Simulation summary

Compound	Case	Method	Remark	Stable charge state q at E_F = E_V (GaAs) [e]	q (E_F at GaAs CBM) [e]
Ga on As's site near the interface of HfO2 on GaAs(110)	5.2 Å into the GaAs from interface 1, the upper (110) face of GaAs against HfO2, at a site bonded to 4 Ga	r2SCAN	one site in one model; shallow levels aren't counted	0.00	-2
interstitial H near the interface of Al2O3 on As-terminated GaAs(001)	8.8 Å into the GaAs from interface 1, the upper As-terminated (001) face of GaAs against Al2O3, bonded to 1 As + 1 Ga at charge +1, bonded to 1 Ga at charge -1	TASK	one site in one model; shallow levels aren't counted	1	-1
interstitial H near the pseudomorphic Al₀.₂₅Ga₀.₇₅As/GaAs(001) interface	2.8 Å into the Al0.25Ga0.75As from interface 1, bonded to 1 As + 1 Ga at charge +1, bonded to 1 Al at charge -1	HISS	one site in one model; shallow levels aren't counted; its depth differs with its charge	1	-1